- monoclinic zirconia in P2_1/c, no. 14, Mn-for-Zr substitution, charge -2, spin 5/2, about C1 symmetry, nucleus: Zr with 7 O at 1.97 to 2.33 Å, 3.85 Å from the atom with the most spin: PBEsol on HSE06 geometries (remark: hardly checked against measurements for such a metal; the isotropic part lacks core polarization) b(⁹¹Zr) (axial hf coupling, A∥ = a + 2b) -0.24 MHz
- ordered Hf0.5Zr0.5O2 in Pc, no. 7, complex formed by an Al-for-Zr substitution and a Ta-for-Hf substitution, polar orthorhombic phase, Hf and Zr in alternate (001) planes, charge -1, spin 1/2, about C1 symmetry, nucleus: Zr with 7 O at 2.05 to 2.31 Å, 3.43 Å from the atom with the most spin: HSE (remark: hardly checked against measurements for such a metal; the isotropic part lacks core polarization) b(⁹¹Zr) (axial hf coupling, A∥ = a + 2b) 0.31 MHz